Computed values

## free-standing (001) slab of antipolar orthorhombic (Pbca) ZrO2 with 6 cation layers, indices based on a 10.1 × 5.3 × 5.1 Å unit cell, F substituted for 2 O per 53 Å² on each face, 2 F per O removed
one-shot HSE06 on r2SCAN+rVV10 orbitals and geometries results
remark: not checked against measurements; the bare film is only metastable
formation energy of the F-substituted slab from the clean slab and HF with loss of H2O, per O replaced by 2 F (negative if favourable): -2.929 eV
Δ(E_vac − E_VBM) relative to the bare film (bulk VBM, mean of the two faces): 1.21 eV